Task: estimate the CHGNet 0.3.0+D3(BJ) (machine-learned potential) result for ordered Cd0.25Mg0.5Zn0.25Te (P-42m, No. 111) (+2% [100] uniaxial strain).
Answer: volume 32.1 Å³/atom

Q: What does SevenNet-0 (machine-learned potential) give for Si2GeO6 (C222, No. 21) ((100) plane strained biaxially by +2%)?
A: The volume is 15.2 Å³/atom.